Simulation summary

According to HSEsol, Ir₂GdSi₂ (space group I4/mmm) has a calculated electronic band gap of 0.00 eV. According to MACE-MPA-0 (machine-learned potential), ZnHgCd₄Te₆ (space group P3m1) has a G_Hill of 12.68 GPa, a Young's modulus E in the Hill approximation of 33.91 GPa, a C11 of 52.87 GPa, a C12 of 29.83 GPa, a C13 of 20.85 GPa and a C33 of 64.18 GPa. According to DFT-HSE06, LaFe2Si (space group C2/m) (remark: doubtful) has a volume per atom of 19.9 Å³/atom. According to PET-OMAD-S (machine-learned potential), half-Heusler SnPtZr (+1.5% axial strain in the [001] direction) has an energy relative to the unstrained structure of 2.087 meV/atom and a uniaxial tensile stress (negative in compression) of 2.079 GPa.